{"formula": "reaction Ir(acac)3* → Ir(acac)2* + acac* on Ir(111) predosed with 3.1 C2H5 per nm²", "case": "1.61 nm² cell, acac: acetylacetonate", "xc": "r²SCAN+rVV10//rev-vdW-DF2", "remark": "the same calculation in rev-vdW-DF2 missed its lab check on clean surfaces' barriers; DFT didn't follow the whole path", "forward activation barrier from the adsorbed reactant [eV]": 1.50}
{"formula": "loss of one H atom from adsorbed CH3CH(CH3)OH to the Ru(0001) surface, leaving CH3CH(CH2)OH* and H*, at a CH3 precoverage of 5.9 per nm²", "case": "A = 1.02 nm²", "xc": "optB88-vdW//rev-vdW-DF2", "remark": "the same calculation in rev-vdW-DF2 missed its lab check on clean surfaces' barriers", "forward activation barrier from the adsorbed reactant [eV]": 0.90, "ETS(covered) − ETS(clean), both relative to the gas phase [eV]": 0.35}
{"formula": "the reaction AlH3(N(CH3)3)* → AlH2(N(CH3)3)* + H* on Mo(110) precovered with 3.6 N(CH3)2 per nm²", "case": "1.12 nm² cell", "xc": "rev-vdW-DF2", "remark": "this method missed its lab check on clean surfaces' barriers; the layer rearranges into a higher form than its reference, and a lower one may exist; it may split as it lands", "forward activation barrier from the adsorbed reactant [eV]": 0.05}